At the transition-state theory on r²SCAN+rVV10 level, the reaction [C2H5O]* + Hf(MeCp)2Me(OMe) → Me* + [C2H5O]Hf(MeCp)2(OMe) (Hf(MeCp)2Me(OMe) = methoxo(methyl)bis(methylcyclopentadienyl)hafnium) at a full inhibitor layer of ethanol (bound by EtOH → C2H5O* + ½ H2; 5.7 per nm²) on clean Ru(0001) surface (1.57 nm² cell, gas at 10 Pa) (remark: not checked against measurements; an unconfirmed saddle; with estimated vibrations) shows a log10 of the prefactor of the reaction from the adsorbed state in s⁻¹ (250 °C) of 10.5 and a log10 of the rate constant of the reaction from the adsorbed state in s⁻¹ (250 °C) of -5.9.

According to PBEsol ΔSCF on r²SCAN+rVV10 geometries, a Cl atom (in Cl2Hf; bonded to Hf, and to Al of the surface; one of 2 alike) of the adsorbed product of the step HfCl3* → HfCl2* + Cl* (earlier: HfCl4 dissociates at its bond to Cl) on clean α-Al<sub>2</sub>O<sub>3</sub>(0001) slab (coverage 0.73 per nm²) (remark: its lab check passed, but had no case like this; the product may have lower forms) has a core-level Cl 2p3/2 binding energy (from the vacuum level of the adsorbate-free surface, calibrated to one measured line) of 205.14 eV.

According to RPBE//rev-vdW-DF2, CH<sub>3</sub>C(O)CHC(O)CHO* on Cu(111) (remark: the same calculation in rev-vdW-DF2 missed its lab check) has a formation energy (against CH4(g), H2O(g) and H2(g)) of 9.46 eV.

At the r²SCAN-D4/SMD//B3LYP-D4 level, the aqueous oxidation of the Si-Si bond of Si(OSiH3)(SiH3)(OH)-SiH3 (a cluster model of silicon with oxygen) by peracetic acid (3 further explicit waters, etchant at 1 mol/L, multistep oxidation) (remark: this method missed its lab check; the change with temperature is unreliable) shows a log10 of the Eyring rate per bond in s⁻¹ (80 °C, 1 mol/L of etchant) of 3.3.

According to DD-PBE0, amorphous indium zinc oxide (In:Zn = 1:1 in atomic ratio) with interstitial oxygen (at a site where it rests at charge 0 as a peroxide ion, with O bonded to In at 2.16 Å, In at 2.16 Å, and O bonded to Zn at 2.01 Å, In at 2.23 Å) (remark: a learned potential made the glass; not checked against measurements, and a related check on crystals missed; a single hole may be bound too weakly; one site in one model) has an effective correlation energy U of -1.29 eV.

According to LAK on r²SCAN geometries, an O atom (neighbours Zn at 1.91 Å (which has 3 O), Zn at 1.95 Å (4 O), Zn at 2.00 Å (4 O), Zn at 2.07 Å (5 O); 2.73 Å from the defect) at an O vacancy (charge 0; the missing O was bonded to 1 In and 3 Zn; nearest metals In at 1.9 Å, Zn at 2.0 Å, Zn at 2.5 Å, Zn at 2.6 Å and Zn at 3.3 Å) in amorphous In-Zn-O with In:Zn = 1:2 (remark: such values missed their lab check; a learned potential made the glass; the structure isn't a minimum in HSE06; includes a lasting rearrangement of the glass) has a quadrupole coupling C_Q of ¹⁷O of 3.12 MHz and a field-gradient asymmetry η of 0.18.

According to DFT (PBEsol), the band of the Si-H stretch of SiH bonded to three Si (one mode per cell) at the reacting site before the step Si-H* + Si(nPr)(OMe)3 → Si-Si(nPr)(OMe)2* + MeOH on Si(100)-(2×1):H with one H bonded to each Si of every dimer (1.2 nm² cell) has a harmonic wavenumber of 2095 cm-1.

According to harmonic transition-state theory on optB88-vdW//rev-vdW-DF2, the reaction Rh(C2H4)2(acac)* → Rh(C2H4)2* + acac* on Rh(211) precovered with 11.2 B per nm² (1.78 nm² cell, acac: acetylacetonate) (remark: the same calculation in rev-vdW-DF2 missed its lab check on clean surfaces' barriers; DFT didn't follow the whole path; may be too fast, as any rise to the separated fragments isn't counted) has a log10 of the forward rate constant in s⁻¹ (200 °C) of 6.8, a log10 of the forward rate constant in s⁻¹ (300 °C) of 8.0, a log10 of the forward rate constant in s⁻¹ (400 °C) of 8.8 and a log10 of the reaction probability per collision from the gas (300 °C) of 0.0.

According to transition-state theory on optB88-vdW//r²SCAN+rVV10, tricarbonyl(cycloheptatriene)molybdenum adsorbed on a full inhibitor layer of ethanol (bound by EtOH → C2H5O* + ½ H2; 5.9 per nm²), less one molecule per cell, on clean Mo(110) surface (1.54 nm² cell, gas at 10 Pa) (remark: not checked against measurements; it binds more strongly between the inhibitors; the reference layer relaxed to a lower form; with estimated vibrations) has a log10 of the equilibrium fractional coverage by the intact molecule, ignoring reactions (250 °C) of -8.0.

At the r2SCAN meta-GGA level, Er on the Al site in zinc-blende AlAs in #216 (remark: this charge state isn't settled) shows a distance from the Er atom to its nearest neighbour, As (charge +1) of 2.70 Å and a displacement of the Er atom from the lattice site (charge +1) of 0.51 Å.

At the r²SCAN+rVV10 level, HfCl4 adsorbed on GaN(10-10), with one OH on each top Ga and one H on each top N (coverage 1.01 per nm², intact) shows a shortest bond from adsorbate Hf to surface O of 2.22 Å, a shortest hydrogen bond (N-H···Cl, from the surface's H to the acceptor) of 2.51 Å and a largest change in Hf-Cl bond length on adsorption of 0.210 Å.

At the r²SCAN-D4/SMD//B3LYP-D4 level, the aqueous cleavage of the Si-F bond of Si(OSiH3)2(OH)-F (a cluster model of fluorinated SiO2) by water (3 further explicit waters, in pure water, associative path) (remark: this method missed its lab check) shows a Gibbs energy of the product complex relative to the separated reactants (25 °C) of 18.0 kJ/mol.

At the r2SCAN meta-GGA level, polar Pca2₁ Hf<sub>0.5</sub>Zr<sub>0.5</sub>O<sub>2</sub> containing Ga on 12.5% of cation sites together with compensating O-site vacancies on 3.12% of O sites ((111) film at +2% biaxial strain, one quasi-random Hf14Zr14Ga4O62 cell, single domain, axis 1 the long one and 3 along the polarization as counted from fluorite) (remark: not checked against measurements; the polar phase is strongly distorted) shows an elastic constant C11 of 245 GPa, an elastic constant C22 of 339 GPa, an elastic constant C33 of 345 GPa, an elastic constant C23 of 113 GPa, an elastic constant C13 of 61 GPa and an elastic constant C12 of 97 GPa.

According to r²SCAN with HSE06 band edges, C on La's site in hexagonal La2O3 in P-3m1 (in the growth that favours it most, with chemical potentials relative to the elements of 0 eV for C and -4.71 eV for La) (remark: not checked against measurements) has a formation energy with Fermi level at valence band top (charge +1) of -0.05 eV, a formation energy with Fermi level at valence band top (charge -1) of 7.77 eV and a formation energy with Fermi level in mid gap of 2.60 eV.

At the CCSD(T)//ωB97X-D3(BJ) level, the gas-phase DEA reaction SiHCl<sub>2</sub>I + e⁻ → SiHClI⁻ + Cl (remark: not checked against measurements) shows a thermochemical threshold energy at 0 K of 1.99 eV.

At the r²SCAN+rVV10 level, antipolar orthorhombic (Pbca) ZrO2 with Mg on 3.12% of the cation sites and compensating vacancies on 1.56% of the O sites (clamped to the polar phase's (001) plane at -1% biaxial strain, in its own lowest orientation, one quasi-random Zr31MgO63 cell) (remark: not checked against measurements) shows an energy relative to the polar Pca21 film of -15.8 meV per formula unit.

At the PBEsol on rescaled r²SCAN geometries level, N in an interstitial position in Pd in #225 (most stable site, N taken from N2 gas) (remark: the same calculation in r2SCAN missed its lab check on heats of solution; run without spin, though r2SCAN would give the crystal moments) shows a solution energy (without zero-point energy) of 1.11 eV and a solution energy (with zero-point energy from r2SCAN) of 1.11 eV.

At the r²SCAN+rVV10 level, Gd,Ge-codoped m-HfO<sub>2</sub> (P21/c), 12.5% Gd and 6.25% Ge per cation site, compensating V_O on 3.12% of O sites (stress-free, one quasi-random Hf26Gd4Ge2O62 cell) (remark: not checked against measurements; a more distorted form of the stress-free monoclinic phase is lower) shows a Hill bulk modulus of 199 GPa and a Hill shear modulus of 83 GPa.

At the ωB97X-D3(BJ) level, gaseous PO2I⁺ (doublet, cation of: iododioxophosphorus) shows a zero-point energy of 0.238 eV.

According to HSE06 hybrid DFT, Al_In near the a-HfO<sub>2</sub>/a-In<sub>2</sub>O<sub>3</sub> interface (3.0 Å into the amorphous In2O3 from interface 1) (remark: one site in one model; one charge is only metastable; the glass itself may hold the carrier; this method missed its lab check) has a transition level above valence band of amorphous In2O3 (+2/+1) of 2.20 eV.

According to LAK on r²SCAN geometries, an In atom (neighbours O at 2.11, 2.12, 2.17, 2.18, 2.24 and 2.51 Å; nearest metal Ga at 3.08 Å; 5.15 Å from the defect) at an O vacancy holding one H (charge 0; as H on metal; the missing O was bonded to 2 Ga and 1 Zn; nearest metals Zn at 1.8 Å, Ga at 1.9 Å, Ga at 1.9 Å, Zn at 3.2 Å and In at 3.3 Å) in amorphous form of InGaZnO<sub>4</sub> (remark: a learned potential made the glass; it may ionize in a larger cell; this form is never the stable one in HSE06) has a net s spin on the atom (in its PAW sphere) of 0.007 electrons, a net p spin on the atom (in its PAW sphere) of 0.004 electrons and a net d spin on the atom (in its PAW sphere) of 0.000 electrons.

According to transition-state theory on r²SCAN+rVV10, the reaction RuCp2 → C10H9Ru* + H* (by C-H scission, on the surface's metal atoms; RuCp2 = bis(cyclopentadienyl)ruthenium) at a full inhibitor layer of ethanol (bound by EtOH → C2H5O* + ½ H2; 6.7 per nm²) on clean TiN(100) surface (1.78 nm² cell, gas at 10 Pa) (remark: not checked against measurements; from a constrained structure, not a true saddle; the final products' energy is unknown; with estimated vibrations) has a log10 of the net rate per site in s⁻¹, ignoring competing reactions (150 °C) of -29.0, a log10 of the net rate per site in s⁻¹, ignoring competing reactions (250 °C) of -23.4 and a log10 of the net rate per site in s⁻¹, ignoring competing reactions (350 °C) of -19.5.

According to DD-RSH-CAM, Zn on the C site in 3C-SiC in #216 has a zero phonon line (electron capture at charge +2) of 1.29 eV, a relaxation energy (electron capture at charge +2) of 0.46 eV, a mean phonon energy (electron capture at charge +2) of 70 meV, a lower bound on the Huang Rhys factor (electron capture at charge +2) of 6.5, a classical barrier to nonradiative capture (electron capture at charge +2) of 0.38 eV and an emission peak if radiative (electron capture at charge +2) of 0.83 eV.

At the r²SCAN ΔSCF level, a vacancy on the O sublattice paired with Si on the Hf site in monoclinic HfO<sub>2</sub> (charge +2, on the O site with 3 Hf at 2.04 to 2.14 Å and the O site with 4 Hf at 2.14 to 2.25 Å, atom: O with 1 Si at 1.70 Å and 2 Hf at 2.14 to 2.66 Å, part of the defect) (remark: such values missed their lab check) shows a core-level O 1s binding-energy shift (relative to the mean over O's sites in the perfect crystal) of 1.23 eV, an initial-state part of the O 1s shift (relative to the mean over O's sites in the perfect crystal) of 1.09 eV and a final-state (screening) part of the O 1s shift (relative to the mean over O's sites in the perfect crystal) of 0.14 eV.

At the HSE06 hybrid DFT level, Sn on Ge's site in zinc-blende GeSi in F-43m (ordered model, neutral) shows an on-site force constant of Sn (in any direction) of 12.8 eV/Å².

At the PW6B95-D3(BJ)//ωB97X-D3(BJ) level, the gas-phase abstraction Ir(acac)(CO)2 + OH → Ir(CH3C(O)CHC(CH2)O)(CO)2 + H2O (acac: acetylacetonate) (remark: the same calculation in ωB97M-V missed its lab check on transition metals' reaction enthalpies) shows a reaction enthalpy at 298 K of -99.8 kJ/mol.

At the r²SCAN+rVV10 level, one NH3 molecule in SiO<sub>2</sub> (amorphous, ordinary density, from bond switching) (at one cell's lowest site, centred 2.31 Å from the nearest atom of the undisturbed glass, closest contact N to Si 2.05 Å) (remark: not checked against measurements; the glass is a bond-switching model) shows a solution energy (from the free gas, negative if bound) of -0.62 eV and a zero-point correction to the solution energy of 0.15 eV.

According to r²SCAN+rVV10, the layered Ruddlesden-Popper perovskite Ca<sub>2</sub>ZrO<sub>4</sub> ((001) film at -2% biaxial strain, space group Pbca, the ideal Ruddlesden-Popper cell's axes a ≤ b) (remark: this method missed its lab check; r2SCAN+rVV10 missed a lab check of how strain shifts anatase's soft mode) has a soft-mode frequency along a of 90 cm-1, a soft-mode frequency along b of 90 cm-1, a soft-mode frequency along c of 208 cm-1, a soft-mode share of the ionic permittivity along a of 0.20, a soft-mode share of the ionic permittivity along b of 0.20 and a soft-mode share of the ionic permittivity along c of 0.37.

According to HSE06 hybrid DFT, C on the O site in B-Ta<sub>2</sub>O<sub>5</sub> (on the 8f site with 2 Ta neighbours at a mean 1.92 Å) (remark: an unsure finite-size correction; the host's gap is unsure) has a transition level above valence band (+6/+4) of 2.82 eV and a transition level below conduction band (+6/+4) of 1.94 eV.

At the scalar-relativistic Hartree-Fock level, the Kr + Cs system (two neutral atoms in free space) (lowest electronic state found, relative to the separate atoms) (remark: not checked against measurements) shows an interaction energy (0.7 Å apart) of 1001.1 eV, an interaction energy (0.8 Å apart) of 614.9 eV, an interaction energy (0.9 Å apart) of 397.1 eV, an interaction energy (1 Å apart) of 269.6 eV, an interaction energy (1.1 Å apart) of 189.1 eV and an interaction energy (1.2 Å apart) of 135.1 eV.

At the r²SCAN+rVV10 level, the reaction Si-O + NH3 → Si-NH2 + H-O of one molecule with one Si-O bond in organosilicate glass (SiCOH) with CH3/Si = 1/3 (Si<sub>30</sub>C<sub>10</sub>O<sub>55</sub>H<sub>30</sub> model) (at one 1.63 Å bond picked for a low transition state, with the attacked Si bonded to 4 O, and the leaving O to 2 Si at an angle of 126° to the bond) (remark: not checked against measurements; the glass is a bond-switching model) shows an energy of the molecule beside the bond before it reacts (relative to the free gas and the empty glass) of -0.43 eV.

At the r²SCAN+rVV10 + SOC level, the Se adatom on free-standing monolayer SnSe (puckered) (remark: one charge is never the lowest in HSE06 (negative U); such values missed their lab check) shows a transition level above valence band (+2/+1) of -0.25 eV, a transition level below conduction band (+2/+1) of 1.55 eV, a transition level relative to the vacuum level (+2/+1) of -4.89 eV, a transition level above valence band (+1/0) of -0.36 eV, a transition level below conduction band (+1/0) of 1.66 eV and a transition level relative to the vacuum level (+1/0) of -5.01 eV.